Computed values

When a (100)-oriented NiPtCoFe surface (I-4m2, #119) (5.5 Å thick layer) is calculated with PBEsol, the vacuum work function is 4.92 eV.
We ran vdW-DF-cx on a (100)-oriented WTiSi surface (Pnma, #62) (10.0 Å thick layer) and found that its vacuum work function is 3.53 eV.
When a (110) film of InNbZr2 (thickness: approx. 12 Å) is calculated with PBEsol, the vacuum work function is 4.28 eV.
We ran HSE06 on a (110)-oriented Ru2TaTi3 surface (P4/mmm, #123) (8.6 Å thick layer) and found that its vacuum work function is 4.49 eV.
We ran r²SCAN on a (010)-oriented TaCaBa2O6 surface (C2/m, #12) (8.9 Å thick layer) and found that its vacuum work function is 5.85 eV.
When a (11-20)-oriented Cu2NiRu surface (R3m, #160) (7.7 Å thick layer) is calculated with SOGGA, the vacuum work function is 4.46 eV.
We ran HSE06 on a (11-20) film of SrAl2H2 (about 14 Å thick, with Cl for the outermost H) and found that its vacuum work function is 4.35 eV.
We ran HSE06 on a (10-10) film of Al3PdY3Si2 (about 12 Å thick, orientation given in the ordered crystal's axes, with lanthanum in place of the outermost yttrium) and found that its vacuum work function is 2.23 eV.
We ran r²SCAN on a (11-20)-oriented Cu7Ag2 surface (R-3, #148) (9.1 Å thick layer) (remark: doubtful: the k-mesh, or the interpolation on it, may be too coarse) and found that its vacuum work function is 4.47 eV.
When a (11-20)-oriented In5AsSb4 surface (R-3m, #166) (6.3 Å thick layer) is calculated with r²SCAN, the vacuum work function is 4.14 eV.
When the (110) surface of ScNi5Al4 (P4/mmm) (4.1 Å film) is calculated with SG4, the vacuum work function is 4.29 eV.
When a (001) film of NbTi2Ge6 (~14 Å thick ({0001} of the parent hexagonal lattice), outermost Ti replaced by Hf) is calculated with PBEsol, the vacuum work function is 3.82 eV.
We ran r²SCAN+D3(BJ) on a (110)-oriented Pd3Sc2Y surface (P4/mmm, #123) (4.7 Å thick layer) and found that its vacuum work function is 3.20 eV.
We ran WC on a sheet of VHf2S6 (R-3, #148) (2L) and found that its vacuum work function is 5.91 eV.
When the (110) surface of Ag3Cu2 (I4/mmm) (5.9 Å film) is calculated with LDA, the vacuum work function is 4.83 eV.
When a (010)-oriented BiMoTi4 surface (C2/m, #12) (5.1 Å thick layer) is calculated with r²SCAN, the vacuum work function is 3.49 eV.